Formula, Space group, Case, Method, Remark, Surface energy per unit area [J/m^2]
CdZn2Te3 (cadmium zinc telluride), #44, "(010) face, 13.2 Å film", HISS, doubtful: it includes the strain energy of another functional's geometry, 0.30
CaPtP (calcium platinum phosphide), #187, "(11-20) face, 22.1 Å film", r2SCAN+D3(BJ)+SOC, doubtful: it includes the strain energy of another functional's geometry, 1.51
TaVB4, P6/mmm, "(11-20) surface, 6.1 Å film", r²SCAN, -, 2.83
Hf5Te4, I4/m, "(110) surface, 15.0 Å film", HSE03, doubtful: it includes the strain energy of another functional's geometry, 0.54